Calculations on B6 N1 P5 (P3m1, trigonal) with PBEsol yield an electron band mass of 0.37 m_e.
Calculations on MgBeZn2S4 (R3m) with LDA+U yield an electron band mass of 0.42 m_e.
Calculations on La1 O8 Si2 Ta1 (I-4m2, tetragonal) with PBEsol (remark: doubtful) yield an electron band mass of 2.14 m_e.
Calculations on Pb4 S4 Se1 Sr1 (Imm2, orthorhombic) with PBEsol (remark: doubtful) yield an electron band mass of 0.24 m_e.
With PBEsol+U, we obtain for Sn1 Te4 Tl2 Zn2 (C2/m, monoclinic) (remark: doubtful: the gap is so narrow that the bands may be inverted) an electron band mass of 0.18 m_e.
When CuGaS2 (I-42d) is measured, the electron mass is 0.13 m_e (phase-shift-difference). Calculations on CuAu-ordered copper gallium sulfide with r2SCAN yield an electron band mass of 0.17 m_e.
Calculations on Hf1 O6 Ti1 Zr1 (P3m1, trigonal) with LDA (remark: doubtful) yield an electron band mass of 2.47 m_e.
With vdW-DF2, we obtain for As2 Li3 Lu1 (P-3m1, trigonal) an electron band mass of 0.37 m_e.
Calculations on Al2 Ca1 O6 Sn1 (R3, rhombohedral) with PBEsol yield an electron band mass of 0.38 m_e.
Calculations on Al1 Ga3 S2 Se2 (Pm, monoclinic) with r2SCAN yield an electron band mass of 0.34 m_e.
With r2SCAN, we obtain for Ba2Bi2O2Se3 (C2/m) (remark: doubtful) an electron band mass of 0.38 m_e.
With rVV10, we obtain for Bi7 Sb1 Se12 (Pm, monoclinic) an electron band mass of 0.21 m_e.
With HSE06, we obtain for Hg5 S5 Te1 Zn1 (Cm, monoclinic) an electron band mass of 0.20 m_e.
Calculations on Cd1 Mg2 S1 Se3 Zn1 (Amm2, orthorhombic) with r2SCAN yield an electron band mass of 0.18 m_e.
With r²SCAN+D3(BJ)-ATM, we obtain for C2 Rb1 S6 Sc1 (R-3, rhombohedral) (remark: doubtful) an electron band mass of 0.77 m_e.
Calculations on As1 Ga6 N5 (P31m, trigonal) with r2SCAN yield an electron band mass of 0.15 m_e.